First-principles data

At the MACE-MPA-0 (machine-learned potential) level, the (11-20) surface of TaCu (R-3m) (7.0 Å film) shows a surface energy γ of 1.86 J/m².
At the DFT-PBE level, a (112̄0)-oriented surface of AuCrS₂ (R3̄m) (7.1 Å film) shows a surface energy γ of 0.61 J/m².